At the DFT (PBEsol) level, ordered Ba$_{0.25}$Sr$_{0.25}$Ca$_{0.5}$O$_2$ (space group C2/m) (remark: doubtful) shows a conduction-band effective mass of 0.80 mₑ. According to B3PW91, LuCuO2 (space group R-3m) has a computed band-gap energy of 4.2 eV. According to HISS, CdGePBi (space group I2$_1$2$_1$2$_1$) has a computed band-gap energy of 0.2 eV. According to MACE-MPA-0 (machine-learned potential), BaRhSnGe2 (space group I4mm) has an E$_{form}$ of -0.6 eV per atom. According to BEEF-vdW, HfTe$_4$ (space group P4/mcc) has a volume per atom of 33 Å³/atom. At the HISS level, ordered Sn$_{0.5}$Ge$_{0.5}$Te$_{0.75}$Se$_{1.25}$ (space group P1) shows a volume per atom of 32 Å³/atom. According to r2SCAN meta-GGA, W$_8$Al$_3$B (space group P422) has a volume per atom of 15 Å³/atom. According to HSE06 hybrid DFT, W2IrRu (space group I4/mmm) has an E$_{form}$ of -0.2 eV per atom. At the DFT (PBEsol) level, LaCoBN (space group P4/nmm) shows a volume per atom of 12 Å³/atom. According to MACE-MPA-0 (machine-learned potential), Mg$_2$Pb$_3$S$_5$ (space group R$\bar{3}$m) (-1% axial strain in the [1$\bar{1}$00] direction) has a volume per atom of 23 Å³/atom. At the HSE03 level, TiMo (space group Fd$\bar{3}$m) shows a density of states within about 0.2 eV of the Fermi energy of 1.293 states/eV per atom and an average band velocity magnitude at E$_F$ of 4.561 10⁵ m/s. At the r2SCAN+rVV10 level, Zr$_2$SiN (space group R$\bar{3}$m) (remark: doubtful: it includes the strain energy of another functional's geometry) shows an E$_{form}$ of -1.2 eV per atom. According to DFT (PBEsol), NaPt$_2$Se$_3$ (space group R$\bar{3}$m) has a conduction-band effective mass of 0.28 mₑ. According to PET-MAD-S 1.6 (machine-learned potential), ordered Ba$_{0.5}$Sr$_{0.5}$ (space group P6$_3$/mmc) has a volume per atom of 60 Å³/atom. According to B3PW91, beta-gallium oxide (+2% equibiaxial strain in (001)) has a computed E$_g$ (direct) of 4.099 eV. In experiments on unstrained Ga2O3 (β, C2/m), the smallest direct gap is 4.9 eV (ARPES). According to DFT-LDA, Ti$_2$Rh$_2$Co$_3$Ni (space group Fmmm) (remark: doubtful: it includes the strain energy of another functional's geometry) has an alloy formation enthalpy from the P4/mmm parent compounds TiRhCo$_2$ and TiRhNi$_2$ of 5.298 meV/atom. At the DFT-LDA level, CaIn$_2$Se$_4$ (space group I422) shows an E$_{form}$ of -0.9 eV per atom. At the PET-MAD-S 1.6 (machine-learned potential) level, Ta$_2$W$_2$Ru (space group C2/m) shows a volume per atom of 16 Å³/atom. At the PBEsol+D3(BJ) level, BaSrAuBi (space group F$\bar{4}$3m) shows a volume per atom of 31 Å³/atom. At the PET-OMat-S (machine-learned potential) level, Nb$_2$W$_2$VC$_5$ (space group P3m1) shows a volume per atom of 11 Å³/atom. According to HSE06 hybrid DFT, SnSiC (space group Cm) has an E$_{form}$ of 0.6 eV per atom. According to OFR2, ordered Sc$_{0.25}$In$_{0.5}$Al$_{0.25}$N (space group R$\bar{3}$m) (+2.4% equibiaxial strain in (0001)) has an energy relative to the unstrained structure of 17.48 meV/atom and a mean in-plane stress (negative in compression) of 10.18 GPa. According to HSEsol, Ni$_4$Au (space group R$\bar{3}$m) (external pressure of 2 GPa) (remark: doubtful: the cell isn't fully relaxed) has a computed band-gap energy of 0.0 eV. At the DFT-LDA level, BaSrBiF (space group P4/nmm) shows a Θ$_D$ (elastic) of 165.1 K.